Calculated properties

crystal; system; functional; remark; E_b (>0 bound) vs. interstitial H at 5.1 Å in GaN, E_F = E_VBM(GaN) [eV]; E_b (positive = bound) vs. H_i at 5.1 Å depth in GaN, E_F = (E_V + E_C)/2 of GaN [eV]; dissociation energy to interstitial H 5.1 Å inside the GaN, Fermi level at the bottom of the GaN conduction band [eV]
F on N's site with added H near the interface of Al2O3 on GaN(0001); Al₂O₃/GaN interface 1, gallium-polar (0001) orientation of the GaN, 6.2 Å into the GaN; DFT (r2SCAN); "one site in one model; not checked against measurements"; -0.60; 0.30; 1.78